Computed values

PBE+D3(BJ) predicts that a neutral vacant Bi site (Vac$_{Bi}$) (site 3 of 3) in nevskite (BiSe) (Se-rich limit, 36-atom supercell) has a formation energy E$_{f}$ of 1.68 eV.
DFT (LDA) predicts that Mn substituting for Si in Ge2Si (space group F222) (under -1% of biaxial strain in the (110) plane ({100} on the underlying cubic axes), 1 in 10) has a net spin magnetic moment per cell of 3 μ_B and a largest atomic spin magnetic moment of 3.136 μ_B.